Calculated properties

The band of the rock of CH3 bonded to N (mixed with the antisymmetric deformation of CH3 bonded to N; Si-N stretch of N bonded to two C and Si; the highest in wavenumber of 4 such; one mode per cell) at the reacting site after the step O-SiMe3* + SiH(NMe2)3 → O-SiH(NMe2)2* + SiMe3(NMe2) (earlier: SiMe3(NMe2) binds at O-H and loses NMe2 as HNMe2) on Q³ α-cristobalite SiO2(101) surface (4.9 SiOH nm⁻²) (cell area 1.6 nm²) was studied in r2SCAN+rVV10 (remark: not checked against measurements; the product may have lower forms), where its absolute IR intensity A per cell (E-field perpendicular to the surface) equals 9.0 km/mol.
The La-Zr pair (La_Hf–Zr_Hf) in baddeleyite-type HfO2 (net charge -1 e) was studied in DFT-r2SCAN (remark: such values missed their lab check), where its ΔEB(O 1s) w.r.t. perfect bulk (initial-state approx., 1 atom, 3.1 Å from defect center) equals -0.44 eV, its ΔEB(O 1s) w.r.t. perfect bulk (initial-state approx., 1 atom, 3.4 Å from defect center) equals -0.46 eV, its ΔEB(O 1s) w.r.t. perfect bulk (initial-state approx., 1 atom, 3.8 Å from defect center) equals -0.16 eV, its ΔEB(O 1s) w.r.t. perfect bulk (initial-state approx., 1 atom, 3.9 Å from defect center) equals -0.37 eV, its ΔEB(O 1s) w.r.t. perfect bulk (initial-state approx., 1 atom, 4.1 Å from defect center) equals -0.14 eV and its ΔEB(O 1s) w.r.t. perfect bulk (initial-state approx., 1 atom, 4.2 Å from defect center) equals -0.45 eV.
Al-site Bi in alpha-Al$_{2}$O$_{3}$ (space group R$\bar{3}$c) (charge +1, spin 1/2, about C3 symmetry, nucleus: Al with 6 O at 1.84 to 1.98 Å, 3.23 Å from the atom with the most spin, mean of 3 alike) was studied in DFT-HSE06, where its ²⁷Al CQ equals 3.21 MHz, its ηQ equals 0.69, its spin-up minus spin-down electron count in the atom's Voronoi cell equals 0.000 electrons, its net s-electron spin within the atom's projector augmented-wave sphere equals -0.001 electrons and its atomic p spin population ρp (PAW sphere) equals -0.001 electrons.
Interstitial Ta in GaAl3P4 (space group P-43m) (an ordered alloy) was studied in DFT-HSE06 (remark: a lower state may be missing; this method missed its lab check), where its highest stable charge state equals 2 e.
Si nitride Si-N scission by NH3 (Si(NH2)3-NH2 cluster, aqueous phase) (3 extra explicit H2O, [etchant] = 1 M, associative pathway) was studied in ωB97M-V/C-PCM//B3LYP-D4 (remark: this method missed its lab check), where its ΔG(separated reactants → adduct IM3) at 25 °C equals 68.4 kJ mol⁻¹ and its Gibbs energy ΔG of the post-reactive complex relative to the reactants at infinite separation (25 °C) equals 18.5 kJ mol⁻¹.
the aqueous cleavage of the Si-O bond of Si(CH3)2-O in the ring Si(CH3)2O(SiH2O)2 (a cluster model of a low-k organosilicate) by HF2⁻ (3 further explicit waters, etchant at 1 mol/L, associative path) was studied in LC-ωPBE-D3(BJ)/SMD//B3LYP-D4 (remark: this method missed its lab check), where its Gibbs energy of activation at 25 °C taken as the largest increase from the reactants or any preceding minimum equals 94.0 kJ mol⁻¹ and its per-bond log10 TST rate (rate in s⁻¹) for 1 M etchant at T = 25 °C equals -3.7.
Within r2SCAN+rVV10, the etch step (*Ge)2(*GeH)Si(OH) + HF(g) + H2O(g) → (*Ge)2SiF(OH) + *GeH2 + H2O(g) (HF breaking the Si-Ge dimer bond, with H2O as the proton's relay) on Si0.5Ge0.5(100) fully covered by OH–Si–Ge–H dimers, with the adsorbates on alternating sides of the row (Si site with initial bond lengths Si-O 1.66 Å and Si-Ge 2.39, 2.39, 2.46 Å, breaking the 2.46 Å bond, 1.22 nm² cell) (remark: its k-points omit Γ, so the gap may be too wide; one random arrangement of the alloy) is found to have a highest occupied level of the slab relative to the vacuum level before reaction of -4.72 eV, a position of the slab's lowest empty level prior to reaction, with the vacuum level set to zero of -3.23 eV, an E_HOMO − E_vac of the slab (after the step, any gaseous product desorbed) of -5.19 eV and a vacuum-referenced energy of the slab's lowest unoccupied state after reaction and desorption of any volatile product of -3.69 eV.
Within PBEsol on HSE06 geometries, Al on Zr's site next to interstitial H in monoclinic ZrO2 (space group P21/c) (charge -1, spin 1/2, about C1 symmetry, nucleus: Zr with 7 O at 2.08 to 2.25 Å, 3.31 Å from the atom with the most spin) (remark: hardly checked against measurements for such a metal; this charge is never the stable one; the orbital term is left out, and may be large; the isotropic part lacks core polarization) is found to have a Zr-91 spin-dipolar hyperfine constant A_dip (A∥ = A_iso + 2A_dip) of -4.88 MHz.